DFT results

## W2MoS5Se, free-standing 2D crystal, -1% uniaxial strain along the shortest lattice vector
GGA-PBE results
remark: doubtful
conduction band minimum below the vacuum level: 3.98 eV

## InS, sheet
PBE+D3 results
conduction band minimum below the vacuum level: 4.42 eV

## WMoSe4, sheet
WC results
conduction band minimum below the vacuum level: 3.79 eV

## HfZrS4, sheet, -2% biaxial strain in its plane
LDA results
conduction band minimum below the vacuum level: 5.59 eV

## Ga3Se2S, free-standing 2D crystal, under an in-plane biaxial strain of +1.5%
AM05 results
conduction band minimum below the vacuum level: 4.09 eV

## Sb2S3, free-standing 2D crystal
LDA results
conduction band minimum below the vacuum level: 4.49 eV

## PtO2, sheet
rSCAN results
conduction band minimum below the vacuum level: 5.37 eV

## InGaSSe, free-standing 2D crystal, uniaxial strain of +1.2% in the sheet plane, transverse to the shortest primitive vector
GGA-PBE results
remark: doubtful
conduction band minimum below the vacuum level: 4.75 eV